DFT results

Within B2GP-PLYP-D3(BJ)//ωB97X-D3(BJ), the gas-phase dissociative ionization e⁻ + α-terpinene → C9H13 (SMILES C[CH]C1=CC=C(C)CC1) + CH3⁺ + 2 e⁻ (parent molecule: 1-isopropyl-4-methyl-1,3-cyclohexadiene) (remark: this method's mean absolute error is over its lab check's limit; spin-contaminated) is found to have a thermodynamic threshold (T = 0 K) of 12.60 eV.
layered hexagonal AlN alloyed with B (16.7% of the cation sublattice), flat layers imposed (lattice-matched in plane to wurtzite (0001), biaxially strained by 0%, one SQS supercell (Al40B8N48)) was studied in r2SCAN (remark: not checked against measurements), where its energy difference from the wurtzite film, E − E_film(wurtzite) equals 358.9 meV per formula unit.